First-principles data

Q: What does PBE give for WTa3Se8 (#44) (remark: doubtful)?
A: The density of states N(E) averaged over approximately EF ± 0.4 eV is 0.557 states/eV per atom.

Q: What does r2SCAN+rVV10 give for GaB5N3Sb3 (#187)?
A: The density of states N(E) averaged over approximately EF ± 0.4 eV is 0.205 states/eV per atom.

Task: estimate the PBE result for Pt7IrSi8 (#6) (-3% equibiaxial strain in (100)).
Answer: density of states N(E) averaged over approximately EF ± 0.4 eV 0.248 states/eV per atom, strain energy Es 28.50 meV atom⁻¹ and mean biaxial stress (tension positive) -10.19 GPa

Q: What does MS2 give for V3TiO8 (#12) (shear strain of +0.75% between the [100] and [010] directions)?
A: The density of states N(E) averaged over approximately EF ± 0.4 eV is 0.234 states/eV per atom, the spin polarisation near the Fermi level is 98.67 % and the highest spin magnetic moment among all atomic sites is 0.994 μ_B.

Q: What does revPBE give for Ti6HfN7 (#12)?
A: The density of states N(E) averaged over approximately EF ± 0.4 eV is 0.404 states/eV per atom.

Q: What does PBE+D3 give for Ga2B4N5As (#156) (under 1.5 GPa)?
A: The density of states N(E) averaged over approximately EF ± 0.4 eV is 0.188 states/eV per atom.

Q: What does PBEsol give for SiMo4Ge7 (#6)?
A: The density of states N(E) averaged over approximately EF ± 0.4 eV is 0.140 states/eV per atom.

Task: estimate the PBE result for MoNb5C3B3 (#156).
Answer: density of states N(E) averaged over approximately EF ± 0.4 eV 0.445 states/eV per atom

Task: estimate the revPBE result for Pb8C7Ge (#156).
Answer: density of states N(E) averaged over approximately EF ± 0.4 eV 0.190 states/eV per atom

Q: What does PBEsol give for Mo3Nb (#12) (atomic ordering with Immm symmetry)?
A: The density of states N(E) averaged over approximately EF ± 0.4 eV is 0.529 states/eV per atom and the energy difference ΔE with respect to the P2/m ordered configuration is -12.45 meV atom⁻¹.

Task: estimate the LDA result for Ti4S2Se3Te3 (#156) (with the lattice vectors of Mo4S2Se3Te3) (remark: doubtful).
Answer: density of states N(E) averaged over approximately EF ± 0.4 eV 0.708 states/eV per atom

Task: estimate the PBEsol result for WCoP (#62) (uniaxial strain ε = +3% along [010]).
Answer: density of states N(E) averaged over approximately EF ± 0.4 eV 0.601 states/eV per atom, strain energy Es 8.719 meV atom⁻¹ and uniaxial stress (tension positive) 8.062 GPa